Simulation summary

With r2SCAN+rVV10, we obtain for the etch step HF(g) → F (on 1 Zr) + H (on 1 O) (HF splitting its H-F bond, starting over Zr and O) on bare monoclinic ZrO2(001) slab (cell area 1.07 nm²) (remark: not checked against measurements; no saddle was found; the surface is metastable, as it has a lower form) a barrier height above the first point on the reaction path of 0.00 eV.
With ωB97X-D3(BJ), we obtain for the ligand redistribution ZrF4(g) + SiH2Cl2(g) → ZrClF3(g) + SiH2ClF(g) an entropy of reaction at 298 K and 1 bar of 16.5 J/(mol K) and a zero-point vibrational energy contribution to the heat of reaction of 1.1 kJ mol⁻¹.
With HSE06-D3(BJ)//r2SCAN+rVV10, we obtain for the reaction O-H* + AlMe3 → O-AlMe2* + CH4 (AlMe3 = trimethylaluminium) at a full inhibitor layer of aniline (bound by aniline + OH* → C6H6N* + H2O; 4.5 per nm²), less one molecule per cell, on amorphous Al2O3 with 7.2 OH per nm² (1.11 nm² cell) (remark: not checked against measurements; one patch of a glass that a learned potential made; the slab has a lower form) a transition-state level, with the zero of energy at the separated reactants of 0.10 eV, an activation energy from the adsorbed state of 1.09 eV, a change in transition-state energy on inhibition, inhibited minus uninhibited, most favourable site on each surface of 1.55 eV, a reaction energy from the separated reactants to the adsorbed products of -1.83 eV and a ΔE_r for non-interacting reactants going to non-interacting products of -2.04 eV.
With rev-vdW-DF2//r2SCAN+rVV10, we obtain for the reaction O-[C3H9Si]* + Ru(EtCp)(NC4H4) → O-Ru(NC4H4)* + [C3H9Si]EtCp (Ru(EtCp)(NC4H4) = (ethylcyclopentadienyl)(pyrrolyl)ruthenium) at a full inhibitor layer of (dimethylamino)trimethylsilane (bound by SiMe3(NMe2) + H* → SiC3H9* + C2H7N; 0.7 per nm²) on methyl-terminated amorphous SiO2 with residual OH (2.8 Si-CH3 and 1.4 OH per nm²), a model of SiOCH (surface cell area 1.45 nm²) (remark: not checked against measurements; one patch of a glass that a learned potential made; the slab may have a lower form) a reaction energy from the separated reactants to the adsorbed products of 2.22 eV and a ΔE_r for non-interacting reactants going to non-interacting products of 3.50 eV.
Calculations on cyclopentadiene adsorbed on Co/Si-terminated CoSi2(110) with r2SCAN+rVV10//rev-vdW-DF2 (remark: the same calculation in rev-vdW-DF2 missed its lab check on binding energies) yield a harmonic Gibbs free energy of adsorption at 10 Pa and 200 °C of -0.47 eV, a harmonic Gibbs free energy of adsorption at 10 Pa and 300 °C of -0.17 eV and a harmonic Gibbs free energy of adsorption at 10 Pa and 400 °C of 0.11 eV.
With r2SCAN, we obtain for a Zn atom (neighbours O at 1.98, 1.99, 2.04 and 2.07 Å; nearest metal Ga at 2.87 Å; 4.38 Å from the defect) at an O vacancy holding one H (charge 0; as H on metal; the missing O was bonded to 2 Ga and 2 Zn; nearest metals Ga at 1.8 Å, Ga at 1.8 Å, Zn at 2.3 Å, Zn at 2.3 Å and Zn at 3.5 Å) in amorphous gallium-zinc oxide (1:1 Ga:Zn) (remark: not checked against measurements; a learned potential made the glass; the isotropic part lacks core polarization; this form is never the stable one in HSE06) a ⁶⁷Zn Fermi contact coupling constant of 18.9 MHz, a smallest-magnitude ⁶⁷Zn A-tensor principal component of 18.4 MHz, a zinc-67 principal hyperfine parameter A of intermediate magnitude of 18.9 MHz and a zinc-67 principal hyperfine parameter A of largest magnitude of 19.2 MHz.
Calculations on the gas-phase reaction ZnCl(NHMe) → ZnHCl + HN=CH2 with transition-state theory on r2SCAN-D4//PBE0-D3(BJ) (remark: not checked against measurements) yield a log10(k∞/s⁻¹) at 200 °C of -6.5, a log10(k∞/s⁻¹) at 300 °C of -3.1 and a log10(k∞/s⁻¹) at 400 °C of -0.7.
Calculations on a bilayer of WSSe (S-W-Se from the bottom) on WSe2 sliding from AbA BcB to AbA CaC stacking (sites labeled bottom to top, uppercase for anions and lowercase for cations, strained to the same lattice parameter) with rev-vdW-DF2 (remark: not checked against measurements) yield a lattice constant a of 3.265 Å, a change in the electrostatic potential jump, upper minus lower vacuum of 128.3 mV and a switchable 2D polarisation (half the magnitude of the change in vertical dipole per unit area) of 0.568 pC/m.
With r2SCAN+rVV10, we obtain for polar orthorhombic (Pca21) ZrO2 with Al on 12.5% of the cation sites, Ti on 6.25% of the cation sites and compensating vacancies on 3.12% of the O sites (stress-free, one quasi-random Zr26Al4Ti2O62 cell, lowest unconstrained path found for polarization reversal in 32 formula units) (remark: not checked against measurements) an energy barrier to polarisation reversal, ΔE_b of 6.1 meV per formula unit.
With r2SCAN-D4//ωB97X-D3(BJ), we obtain for the gas-phase dissociation SnH2(iPr) → SnH2 + iPr (remark: not checked against measurements) a dissociation energy at 0 K of 1.34 eV.
Calculations on Si–N bond cleavage by F⁻ in the silicon nitride cluster model Si(OH)3-NH2 in aqueous solution (microsolvated by 3 extra waters, 1 mol/L etchant, associative route) with r2SCAN-D4/SMD//B3LYP-D4 (remark: this method missed its lab check; ωB97M-V's Si-N barriers are far below those from measured etch rates) yield a maximum Gibbs energy rise from the reactants or any minimum to a later transition state at 25 °C of 33.5 kJ mol⁻¹ and a base-10 logarithm of the per-bond Eyring rate in s⁻¹ at 25 °C and an etchant concentration of 1 mol L⁻¹ of 6.9.
With HSE06, we obtain for Cr on Be's site in wurtzite BeO (P63mc) (remark: this charge state isn't settled) a minimum Cr–O interatomic distance in charge state -1 of 1.98 Å, an off-center displacement of Cr (charge state -1) of 0.06 Å, a minimum Cr–O interatomic distance in charge state -2 of 1.97 Å and an off-center displacement of Cr (charge state -2) of 0.12 Å.